formula	symmetry	case	method	remark	result	measured
Sr$_{2}$Mg$_{2}$ZnAu$_{3}$Ga$_{4}$	Cm, #8	-	MS-B86bl	doubtful: it includes the strain energy of another functional's geometry	formation enthalpy -0.6 eV atom⁻¹	-
rock-salt indium(III) phosphide	-	-1% biaxial strain in the (001) plane	HSE	-	calculated electronic band gap 0.0 eV	unstrained InP (F-43m): band gap = 1.29 eV (298 K)
ordered Hg$_{0.2}$Mg$_{0.8}$S$_{0.2}$Se$_{0.8}$	R3m, #160	-	PET-MAD-S 1.6 (machine-learned potential)	-	formation enthalpy -1.3 eV atom⁻¹	-
FePd$_{8}$Cu$_{2}$	C2/m, #12	-1% biaxial strain in the (001) plane	r²SCAN	-	net magnetization 0.5 Bohr magnetons per atom	-
Zn5In2S8	I-4m2	+0.8% uniaxial strain along [110]	GGA-PBEsol	-	direction-averaged hole mass m$_{h}$ (harmonic mean) 0.455 m_0; ΔE vs. the undeformed cell 0.167 meV per atom; stress along the uniaxial loading direction (positive for tension) 0.363 GPa	-
strontium pyroniobate	Cmc2$_{1}$, #36	-1.6% uniaxial strain along [001]	N12	-	calculated direct gap E$_{g}$,dir 2.761 eV	unstrained Sr2Nb2O7 (layered perovskite, Cmc21): band gap = 3.9 eV
K$_{2}$Li$_{2}$HfS$_{4}$	C2/m, #12	-	HSE	-	θ$_{D}$ from elastic constants 317.1 K	-
CuAgSn	R$\bar{3}$m, #166	-	r²SCAN	-	volume 19 Å^3/atom	-
K$_{4}$InBrCl$_{4}$	Cm, #8	+1.2% biaxial strain in the (001) plane	r²SCAN	-	largest In–ligand distance in the first coordination shell 3.267 angstrom; perpendicular strain ε$_{⊥}$ along the (001) normal -0.890 %	-
ordered Mg$_{0.5}$Zn$_{0.5}$SnP$_{2}$O$_{8}$	C2/m, #12	+3% biaxial strain in the (001) plane, other dimensions held	GGA-PBEsol	-	direction-averaged hole mass m$_{h}$ (harmonic mean) 2.440 m_0; ΔE vs. the undeformed cell 16.73 meV per atom; average of the two in-plane principal stresses (tension taken as positive) 7.741 GPa	-
Sc4SbS2	Cmcm	-	GGA-PBEsol	-	volume 20 Å^3/atom	-
ordered ZrS$_{1.25}$Se$_{0.5}$Te$_{0.25}$	P3m1, #156	-	LDA	-	average DOS within approximately ±0.4 eV of the Fermi level 0.499 states/eV per atom	-